formula; space group; system; functional; remark; A_iso(⁸⁹Y) [MHz]; anisotropic ⁸⁹Y hyperfine parameter b (A∥ = a + 2b) [MHz]
cubic Y2O3; Ia-3; Al on Y's site next to Zr on Y's site, charge 0, spin 1/2, on the Y site with 6 O at a mean 2.28 Å and the Y site with 6 O at a mean 2.28 Å, about C1 symmetry, nucleus: Y with 6 O at 2.26 to 2.34 Å, 3.85 Å from the atom with the most spin; r2SCAN on HSE06 geometries; "hardly checked against measurements for such a metal; the orbital term is left out, and may be large; the isotropic part lacks core polarization"; -18.5; -0.94